| compound | space group | case | theory | remark | result |
|---|---|---|---|---|---|
| baddeleyite-type hafnium oxide | - | silicon replacing hafnium adjacent to hydrogen at an interstitial site (Si(Hf)–Hᵢ), total magnetic moment 0 μB for q = +1 and 1 μB for q = 0 | r²SCAN | one charge is never the lowest (negative U) | mass-weighted atomic displacement between the relaxed +1 and 0 charge states 5.06 amu^½ Å; largest shift in atomic position between the relaxed +1 and 0 charge states 0.62 Å |
| bixbyite indium oxide | Ia-3 | carbon replacing oxygen adjacent to hydrogen at an interstitial site (C(O)–Hᵢ), total magnetic moment 1 μB for q = 0 and 0 μB for q = -1 | DD-r2SCAN | one charge is never the lowest (negative U) | mass-weighted atomic displacement between the relaxed 0 and -1 charge states 3.12 amu^½ Å; largest shift in atomic position between the relaxed 0 and -1 charge states 0.51 Å |
| β-gallium oxide | C2/m | carbon replacing oxygen adjacent to hydrogen at an interstitial site (C(O)–Hᵢ), 3-fold Ga-coordinated O site, mean distance 1.91 Å, total magnetic moment 1 μB for q = +2 and 0 μB for q = +1, metastable configuration for q = +1 | HISS | it has rearranged away from the named sites; one charge is never the lowest (negative U) | mass-weighted atomic displacement between the relaxed +2 and +1 charge states 3.57 amu^½ Å; largest shift in atomic position between the relaxed +2 and +1 charge states 0.57 Å |
| interstitial Si near the interface of SiO2 on Si(001) (model 3) | - | amorphous SiO₂ layer, 1.0 Å away from interface 1, bonded to 3 oxygen when the charge is +2, and to 1 hydrogen and 3 silicon when it is 0 | HSE | one site in one model; one charge is only metastable; includes a wider rearrangement of the stack; the defect moves or rebonds away from this site; this method missed its lab check; includes rebonding | ΔQ between the relaxed geometries of charge states +2 and 0 24.2 amu^½ Å |
| HZO | Pc | lanthanum replacing zirconium adjacent to an oxygen vacancy defect (La(Zr)–Vac(O)), on the O sublattice with 1 Hf and 2 Zr neighbours, average bond length 2.11 Å, total magnetization 1 μB for q = -2 and 0 μB for q = -3 | HSE | one charge is never the lowest (negative U) | mass-weighted atomic displacement between the relaxed -2 and -3 charge states 2.76 amu^½ Å; largest shift in atomic position between the relaxed -2 and -3 charge states 0.19 Å |
| quartz (silica) | P3₂21 | germanium replacing silicon adjacent to an oxygen vacancy defect (Ge(Si)–Vac(O)), overall spin moment 1 μB when the defect charge is +1, 0 μB when it is 0, metastable arrangement when it is 0 | DD-r2SCAN | one charge is never the lowest (negative U) | mass-weighted atomic displacement between the relaxed +1 and 0 charge states 3.34 amu^½ Å; largest shift in atomic position between the relaxed +1 and 0 charge states 0.35 Å |
| interstitial N atom in the vicinity of the SiO₂/Si₃N₄ interface | - | 1.1 Å from interface 2 on the a-SiO₂ side, q = +1: 1 N + 1 Si neighbours, q = -3: 3 Si neighbours | HSE | one site in one model; a metastable level; includes a wider rearrangement of the stack; the defect moves or rebonds away from this site; not converged with the cell's size; this method missed its lab check; includes rebonding | ΔQ between the relaxed geometries of charge states -1 and -2 13.0 amu^½ Å |
| monoclinic zirconia | - | platinum replacing zirconium (Pt(Zr)), total magnetic moment 2 μB for q = +2 and 1 μB for q = +1 | r²SCAN | the same atoms are lower as another defect; one charge would lose its carrier to a band | mass-weighted atomic displacement between the relaxed +2 and +1 charge states 1.23 amu^½ Å; largest shift in atomic position between the relaxed +2 and +1 charge states 0.08 Å |